{"formula": "amorphous In-Zn oxide (In:Zn = 5:1)", "case": "In atom (neighbours O at 2.07, 2.10, 2.34 and 2.52 Å; H at 1.80 Å; nearest metal In at 3.25 Å; 1.8 Å from the defect) at an O vacancy holding two H (charge 0; as two H on metals; the missing O was bonded to 2 In and 1 Zn; nearest metals Zn at 2.0 Å, In at 2.2 Å, In at 2.5 Å, Zn at 2.7 Å and In at 3.5 Å)", "xc": "r2SCAN meta-GGA", "remark": "not checked against measurements; a learned potential made the glass; includes a lasting rearrangement of the glass; with the core hole its sign may differ", "In 1s XPS binding energy shift (initial-state approximation) referenced to the mean of all In sites in the defect-free film [eV]": 0.45, "ΔE_B(In 1s, initial state) with respect to the same site in the defect-free cell [eV]": 0.09}
{"formula": "non-crystalline In–Ga–Zn oxide with [In]:[Ga]:[Zn] = 3:2:1", "case": "O atom (neighbours Ga at 1.82 Å (which has 4 O), In at 2.09 Å (6 O), In at 2.14 Å (6 O)), quenched, defect-free, sample ID 4", "xc": "r2SCAN meta-GGA", "remark": "not checked against measurements; a learned potential made the glass", "O 1s XPS binding energy shift (initial-state approximation) referenced to the mean of all O sites in the defect-free film [eV]": -0.63}
{"formula": "regular O atom near the interface of Al2O3 on cation-terminated In0.5Ga0.5As(001)", "case": "0.8 Å into the amorphous Al2O3 from interface 2, the lower cation-terminated (001) face of In0.5Ga0.5As against Al2O3, total charge +1, reaction: H in a bond of the channel → H on the interface's O", "xc": "r2SCAN meta-GGA", "remark": "one path at one site in one model; the bonds that change differ from those named; the products have a lower arrangement; not checked against measurements", "E_a,rev [eV]": 0.86, "energy difference between final and initial states, E_f − E_i [eV]": 0.05}
{"formula": "amorphous In-Ga oxide (In:Ga = 1:2)", "case": "O atom (bonded to 3 In and 1 Ga; 2.97 Å from the defect) at an O vacancy holding one H (charge -1; as H on metal; the missing O was bonded to 2 Ga; nearest metals Ga at 1.4 Å, Ga at 1.7 Å, Ga at 2.6 Å, In at 2.9 Å and In at 3.5 Å)", "xc": "LAK on r²SCAN geometries", "remark": "such values missed their lab check; a learned potential made the glass; metals trap two of the electrons, and in HSE06 such forms are almost never as stable as charge +1", "nuclear quadrupole coupling constant C_Q of ¹⁷O [MHz]": 1.37}